First-principles data

At the HSE level, Sc4Au3Cd in R-3m (at 3 GPa) (remark: without LO-TO splitting) shows a highest Γ-point phonon frequency of 234 cm⁻¹.
At the r²SCAN level, Na2AlGaTe4 in I-42m shows a CBM effective mass of 0.28 m₀.
At the M11 level, LiNbOsPb in F-43m shows a theoretical band gap of 5.15 eV.
At the r²SCAN+D3(BJ) level, SnTe₂ in R-3m (at the lattice parameters of ZrTe₂) shows a density of states within about 0.2 eV of the Fermi energy of 0.394 states/eV per atom.
According to PET-OMat-S (machine-learned potential), ZnHgSnGeP4 in I-4 has a θD from elastic constants of 305.4 K.
At the rVV10 level, VSn2S3Se3 in R3 (remark: without LO-TO splitting) shows a highest Γ-point phonon frequency of 348 cm⁻¹.
According to HSE, Ti₃InN in Pm-3m (+1% (001) biaxial strain) has a strain energy per atom of -8.336 meV atom⁻¹ and an average in-plane stress (σxx + σyy)/2 (tensile > 0) of -2.073 GPa.
At the GGA-PBEsol level, Sc₂TiTe₄ in Cmmm shows a bulk modulus of 52 GPa.